First-principles data

RaGa2As2O7 (R32) by r2SCAN shifted to the HSE06 gap -> photon energy at which the direct absorption coefficient reaches 1 μm⁻¹ 5.61 eV, theoretical excess of the optical onset over the energy gap 0.13 eV, photon energy at which the direct absorption coefficient reaches 10 μm⁻¹ 5.61 eV, optical absorption coefficient for vertical transitions at a wavelength of 589 nm 0.00 per μm, ideal solar cell efficiency for a 0.5 μm thick absorber with direct absorption only 0.0 %
Ag$_{2}$TaNbO$_{6}$ (P4/mmm, tetragonal) by r2SCAN shifted to the HSE06 gap -> photon energy at which the direct absorption coefficient reaches 1 μm⁻¹ 3.09 eV, theoretical excess of the optical onset over the energy gap 0.31 eV, photon energy at which the direct absorption coefficient reaches 10 μm⁻¹ 3.59 eV, optical absorption coefficient for vertical transitions at a wavelength of 589 nm 0.00 per μm, ideal solar cell efficiency for a 0.5 μm thick absorber with direct absorption only 3.1 %
C$_{14}$H$_{15}$NO (P$\bar{1}$, triclinic) by r2SCAN+rVV10 shifted to the HSE06 gap -> photon energy at which the direct absorption coefficient reaches 1 μm⁻¹ 4.77 eV, theoretical excess of the optical onset over the energy gap 0.11 eV, photon energy at which the direct absorption coefficient reaches 10 μm⁻¹ 5.60 eV, optical absorption coefficient for vertical transitions at a wavelength of 589 nm 0.00 per μm, ideal solar cell efficiency for a 0.5 μm thick absorber with direct absorption only 0.0 %
C9H10N2OS (P21) by r2SCAN+rVV10 shifted to the HSE06 gap -> photon energy at which the direct absorption coefficient reaches 1 μm⁻¹ 3.62 eV, theoretical excess of the optical onset over the energy gap 0.02 eV, photon energy at which the direct absorption coefficient reaches 10 μm⁻¹ 4.10 eV, optical absorption coefficient for vertical transitions at a wavelength of 589 nm 0.00 per μm, ideal solar cell efficiency for a 0.5 μm thick absorber with direct absorption only 0.8 %